Formula & Space group & Theory & Result \\
\hline
MgIr2Sn & P4/mmm & r²SCAN & bulk elastic modulus 192 GPa \\
monoclinic Ba$_{3}$Au$_{3}$Zn$_{8}$ & C2/m & r²SCAN & plasma energy ħω_p 3.51 eV; √⟨v_F²⟩ 5.56 ×10⁵ m/s; ρ$_{0λ}$ product 24.3 ×10⁻¹⁶ Ω m²; ħω_p,min 2.17 eV; Drude plasma energy (maximum over directions) 4.56 eV; resistivity × MFP along the best axis 15.4 ×10⁻¹⁶ Ω m² \\
hexagonal AcReH$_{9}$ & P6$_{3}$/mmc & r²SCAN & ε$_{1}$ at 633 nm 5.4; imaginary part of the relative permittivity at 633 nm 3.3 \\
monoclinic LaAuSnTe$_{3}$ & P2$_{1}$/m & r2SCAN+rVV10 shifted to the HSE06 gap & long-wavelength limit of the optical refractive index n$_{∞}$ 3.71; high-frequency dielectric constant 13.8; refractive index at a wavelength of 589 nm 4.74; static electronic birefringence 0.224; birefringence at 589 nm 0.385; energy at which direct absorption first reaches 1 per micrometre 1.30 eV \\